rhombohedral La₃S₂F₂ (space group R3̄m) | r2SCAN | net magnetization 0.00 μB per atom
triclinic AcBi₁₂Sc₁₁O₃₆ (space group P1) | r2SCAN | volume 14.0 Å^3/atom
hexagonal Sc₂CO (space group P6̄m2), (101̄0) surface | r2SCAN (remark: on the ScC side of (10−10), N next to Sc, H to C and Sc) | NH₃ dissociation barrier relative to the adsorbed molecule at the r2SCAN level 0.30 eV | transition-state (TS) energy for NH₃ splitting at the r2SCAN level -0.8 eV
Hf3C2As2 (space group R-3m) | r2SCAN | ΔH_f -0.80 eV/atom
rhombohedral Pt₂Sb₃ (space group R3̄) | r2SCAN | density ρ 10.95 g cm⁻³ | decomposition energy ΔE_d (compound minus competing phases) 95 meV/atom | cohesive energy 4.20 eV/atom | N(E_F) 0.41 per eV per atom
triclinic Cu₃GaAl₈O₁₅ (space group P1) | r2SCAN | volume 9.7 Å^3/atom
sulvanite-type Cu3TaSe4 (space group P-43m) | DD-r2SCANH with spin-orbit coupling | DD-r2SCANH minimum direct gap minus fundamental gap 0.54 eV
cubic TaRu₄Al₃ (space group Im3̄m), (310) surface | r2SCAN | surface energy per unit area 2.93 J/m2
monoclinic HfTiO₄ (space group P2/c), (111) surface | the study of adsorption in HSE06 (starting from r2SCAN's structures) | adsorption energy E_ads of H at the HSE06 level -0.04 eV
rhombohedral CaMgS₂ (space group R3̄m) | r2SCAN+rVV10 | volume 20.0 Å^3/atom
FeRuAl4 (space group F222), (111) surface | r2SCAN | surface energy per unit area 1.93 J/m2
face-centered cubic Tm, (311) surface | r2SCAN | surface energy per unit area 1.23 J/m2
Na7LiPt8As8S16 (space group P1) | r2SCAN | vertical energy spacing from the valence band edge to the next band below 0.01 eV
RbNaCaLu4O8 (space group Cmc21) | r2SCAN | net magnetization 0.00 μB per atom
Mg4Ni3O8 (space group Cmmm), (010) surface | r2SCAN (remark: may be polar) | surface energy per unit area 1.22 J/m2
rhombohedral MgZrF₆ (space group R3̄) | r2SCAN | ion-clamped dielectric constant (r²SCAN) 2.00
rhombohedral Li₃Ca₉Nd₃Mg₃₄Zn₉ (space group R3m) | r2SCAN | density ρ 2.70 g cm⁻³ | N(E_F) 0.49 per eV per atom
LiNbO3-type PbNiO₃ | r2SCAN+U | maximum on-site magnetic moment 1.67 Bohr magnetons | magnetic polarization J 0.00 T | magnetic energy difference ΔE = E_other − E_FM (lowest-energy other order) -45 meV per magnetic atom
tetragonal KHfON (space group P4/nmm) | r2SCAN | bulk modulus B_0 82 GPa
BaSr5Al20Si4 (space group P4/mmm) | r2SCAN | net magnetization 0.00 μB per atom
hexagonal Mn₂ZnC (space group P6₃/mmc) | r2SCAN | density ρ 6.80 g cm⁻³ | decomposition energy ΔE_d (compound minus competing phases) 20 meV/atom | cohesive energy 3.97 eV/atom | N(E_F) 0.35 per eV per atom
monoclinic LaAs₂ (space group P2₁/c) | PBEsol | ΔH_f -1.07 eV/atom
orthorhombic CuZnSeCl (space group Pmmn), (001) surface | HSE06, as a correction to r2SCAN+rVV10 (remark: the crystal distorts in a learned potential) | ionisation energy (IE) of the most stable crystal face calculated with HSE06 5.56 eV | depth of the HSE06 conduction band minimum below the vacuum level 4.30 eV
tetragonal Co₈Ru₈InAl₁₅ (space group P4/nmm) | r2SCAN | density ρ 7.40 g cm⁻³ | cohesive energy 5.10 eV/atom | N(E_F) 0.281 per eV per atom